Ruddlesden–Popper TiLaLiO4, temperature: 300 K / r²SCAN / a-axis lattice thermal conductivity of a single 100 nm grain 5.5 W m-1 K-1 / lattice thermal conductivity along the b axis within a single 100 nm grain 5.5 W m-1 K-1 / κL along c in a single 100 nm grain 3.4 W m-1 K-1
open-framework Si (Si24), temperature: 300 K / r²SCAN / a-axis lattice thermal conductivity of a single 100 nm grain 33 W m-1 K-1 / lattice thermal conductivity along the b axis within a single 100 nm grain 12 W m-1 K-1 / κL along c in a single 100 nm grain 18 W m-1 K-1
trigonal Mg2BaP2 (P-3m1), temperature: 300 K / r2SCAN+rVV10 / a-axis lattice thermal conductivity of a single 100 nm grain 4.8 W m-1 K-1 / lattice thermal conductivity along the b axis within a single 100 nm grain 4.8 W m-1 K-1 / κL along c in a single 100 nm grain 2.4 W m-1 K-1
orthorhombic SnBa2S3F2 (Pnma), temperature: 600 K / r²SCAN / a-axis lattice thermal conductivity of a single 100 nm grain 1.2 W m-1 K-1 / lattice thermal conductivity along the b axis within a single 100 nm grain 0.95 W m-1 K-1 / κL along c in a single 100 nm grain 0.84 W m-1 K-1
chalcopyrite AlAgS2 (I-42d), temperature: 300 K / r²SCAN / a-axis lattice thermal conductivity of a single 100 nm grain 0.96 W m-1 K-1 / lattice thermal conductivity along the b axis within a single 100 nm grain 0.96 W m-1 K-1 / κL along c in a single 100 nm grain 0.93 W m-1 K-1
wurtzite-stannite CdLi2GeS4, temperature: 600 K / r²SCAN / a-axis lattice thermal conductivity of a single 100 nm grain 1.9 W m-1 K-1 / lattice thermal conductivity along the b axis within a single 100 nm grain 0.99 W m-1 K-1 / κL along c in a single 100 nm grain 1.5 W m-1 K-1
orthorhombic BiCa4NTe (Cmcm), temperature: 300 K / r2SCAN+rVV10 / a-axis lattice thermal conductivity of a single 100 nm grain 2.5 W m-1 K-1 / lattice thermal conductivity along the b axis within a single 100 nm grain 1.1 W m-1 K-1 / κL along c in a single 100 nm grain 2.6 W m-1 K-1
orthorhombic ZnBa2S3 (Pnma), temperature: 300 K / r2SCAN+rVV10 / a-axis lattice thermal conductivity of a single 100 nm grain 1.4 W m-1 K-1 / lattice thermal conductivity along the b axis within a single 100 nm grain 1.9 W m-1 K-1 / κL along c in a single 100 nm grain 1.2 W m-1 K-1
monoclinic PtMgCa2O6 (P2_1/c), temperature: 300 K / r²SCAN / a-axis lattice thermal conductivity of a single 100 nm grain 3.6 W m-1 K-1 / lattice thermal conductivity along the b axis within a single 100 nm grain 3.6 W m-1 K-1 / κL along c in a single 100 nm grain 4.0 W m-1 K-1
triclinic CuSbO3F (P-1), temperature: 600 K / r²SCAN / a-axis lattice thermal conductivity of a single 100 nm grain 3.3 W m-1 K-1 / lattice thermal conductivity along the b axis within a single 100 nm grain 2.6 W m-1 K-1 / κL along c in a single 100 nm grain 3.2 W m-1 K-1
monoclinic ordered FeSe0.5S1.5 (Pm), temperature: 600 K / r²SCAN / a-axis lattice thermal conductivity of a single 100 nm grain 8.2 W m-1 K-1 / lattice thermal conductivity along the b axis within a single 100 nm grain 14 W m-1 K-1 / κL along c in a single 100 nm grain 7.9 W m-1 K-1
orthorhombic Sr3As2 (Pnma), temperature: 300 K / r2SCAN+rVV10 / a-axis lattice thermal conductivity of a single 100 nm grain 1.2 W m-1 K-1 / lattice thermal conductivity along the b axis within a single 100 nm grain 1.6 W m-1 K-1 / κL along c in a single 100 nm grain 0.91 W m-1 K-1
1:2 ordered perovskite Nb2NiBa3O9, temperature: 600 K / r2SCAN+U / a-axis lattice thermal conductivity of a single 100 nm grain 2.5 W m-1 K-1 / lattice thermal conductivity along the b axis within a single 100 nm grain 2.5 W m-1 K-1 / κL along c in a single 100 nm grain 2.1 W m-1 K-1
tetragonal CoNiCaF6 (P4_2nm), temperature: 300 K / r2SCAN+U / a-axis lattice thermal conductivity of a single 100 nm grain 3.0 W m-1 K-1 / lattice thermal conductivity along the b axis within a single 100 nm grain 3.0 W m-1 K-1 / κL along c in a single 100 nm grain 4.2 W m-1 K-1
RuS2 (Pnnm), at 600 K / r²SCAN / a-axis lattice thermal conductivity of a single 100 nm grain 9.8 W m-1 K-1 / lattice thermal conductivity along the b axis within a single 100 nm grain 10 W m-1 K-1 / κL along c in a single 100 nm grain 14 W m-1 K-1
orthorhombic GePS (Pnna), temperature: 300 K / r2SCAN+rVV10 / a-axis lattice thermal conductivity of a single 100 nm grain 5.8 W m-1 K-1 / lattice thermal conductivity along the b axis within a single 100 nm grain 6.8 W m-1 K-1 / κL along c in a single 100 nm grain 0.65 W m-1 K-1